| formula | space group | case | functional | remark | specific surface energy [J m⁻²] |
|---|---|---|---|---|---|
| tetragonal Au₂BiCu₂Sn | I4mm | (100) slab, slab thickness = 4.2 Å | MACE-MPA-0 (machine-learned potential) | - | 0.57 |
| hexagonal GaLaPd | P6̄2m | (101̄0) slab, slab thickness = 18.6 Å | PET-OMat-S (machine-learned potential) | - | 0.91 |
| monoclinic Cu₅Sb | C2/m | (010) slab, slab thickness = 7.5 Å | HSE | doubtful: it includes the strain energy of another functional's geometry | 0.90 |
| tetragonal MoRh₂Ti₃ | P4/mmm | (110) slab, slab thickness = 8.8 Å | HSE12s | doubtful: it includes the strain energy of another functional's geometry | 2.34 |
| rhombohedral Al₄PdSi | R3̄m | (112̄0) slab, slab thickness = 4.2 Å | PET-OMat-S (machine-learned potential) | - | 1.01 |
| Cu3In2 | P-3m1 | (0001) surface, 5.4 Å film | vdW-DF3-opt1 | doubtful: it includes the strain energy of another functional's geometry | 0.90 |
| KLiMnCl6 | P312 | (11-20) surface, 9.3 Å film | PET-OMat-S (machine-learned potential) | - | 0.21 |
| orthorhombic BaCaP₂Zn | Cmc2₁ | (100) slab, slab thickness = 4.2 Å | optB88-vdW | doubtful: it includes the strain energy of another functional's geometry | 0.85 |
| rhombohedral Ga₄HgP₄Se | R3m | (112̄0) slab, slab thickness = 7.8 Å | HSE | - | 0.61 |
| tetragonal BaIn₂Te₄ | I422 | (100) slab, slab thickness = 12.7 Å | r²SCAN | - | 0.20 |
| tetragonal cadmium sulfide (CdS) | P4₂/mnm | (101) slab, slab thickness = 10.7 Å | GGA-PBEsol | - | 0.43 |
| tetragonal Ni₂SnTi₂ | P4₂/mnm | (100) slab, slab thickness = 6.7 Å | MACE-MPA-0 (machine-learned potential) | - | 1.68 |
| tetragonal Al₂Pt₅Y | I4/mmm | (100) slab, slab thickness = 8.1 Å | optB88-vdW | doubtful: it includes the strain energy of another functional's geometry | 1.85 |
| Ir3CuZn4 | I4/mmm | (100) surface, 6.3 Å film | PET-MAD-S 1.6 (machine-learned potential) | - | 1.83 |
| tetragonal Cu₂MnPt | I4/mmm | (100) slab, slab thickness = 7.4 Å | PET-OMat-S (machine-learned potential) | - | 1.70 |
| tetragonal MgZn₂Zr | P4/mmm | (110) slab, slab thickness = 8.7 Å | HSE | doubtful: it includes the strain energy of another functional's geometry | 1.25 |